r²SCAN predicts that vacancy-assisted Ti migration in MoC (space group P-6m2, #187) (on Mo's site, paired with a vacancy of Mo) has a net Bader charge of the Ti atom in the transition state of 1.68 e, a magnetic moment of Ti at the transition state of 0 μB, a defect relaxation volume in the saddle-point configuration of 0.8 Å3, a minimum Ti-C distance at the transition state of 2.17 Å and a minimum Ti-Mo distance at the transition state of 2.80 Å.